DFT results

crystal & space group & functional & width of the hyperbolic region [eV] & mean imaginary dielectric constant ε₂ due to interband transitions at wavelengths of 800 to 2500 nm \\
\hline
La3Rh8Pd intermetallic & #166 & r2SCAN meta-GGA & 0.00 & 48 \\
SrCa4InAl5 intermetallic & #187 & r2SCAN meta-GGA & 0.00 & 35 \\
AgGaAl2 intermetallic & #123 & r2SCAN meta-GGA & 0.00 & 57 \\
YMg2Ni intermetallic & #63 & r2SCAN meta-GGA & 0.00 & 40 \\
Mg5Cu2Ga5 intermetallic & #12 & r2SCAN meta-GGA & 0.00 & 45 \\
La3PdSn3Ge2 & P-62m & r2SCAN meta-GGA & 0.00 & 37 \\
MgIn intermetallic & #8 & r2SCAN meta-GGA & 0.00 & 81 \\
Ti4NbNi intermetallic & #123 & r2SCAN meta-GGA & 0.00 & 50 \\
YbCu2Si2 & I4/mmm & r2SCAN meta-GGA & 0.00 & 36 \\
SrCu2As2 & I4/mmm & r2SCAN meta-GGA & 0.48 & 22 \\
calcium platinum gallium germanide (Ca2Pt3GaGe4) & #115 & r2SCAN meta-GGA & 0.00 & 31 \\
GdPdCd intermetallic & #189 & r2SCAN meta-GGA & 0.00 & 38 \\